First-principles data

r²SCAN gives monoclinic SSc₃Te [P2₁/m] a net magnetization of 0.00 Bohr magnetons per atom.
r2SCANh gives triclinic Bi₈Ga₁₆S₃₁Se [P1] a net magnetization of 0.00 Bohr magnetons per atom.